According to SevenNet-0 (machine-learned potential), Sc2NbB6 (P6/mmm) has a VRH shear modulus G of 78.99 GPa, a polycrystalline Young's modulus (Hill) of 210.1 GPa, an elastic stiffness coefficient c11 of 313.2 GPa, an elastic stiffness coefficient c12 of 144.8 GPa, an elastic stiffness coefficient c13 of 152.3 GPa and an elastic stiffness coefficient c33 of 325.3 GPa.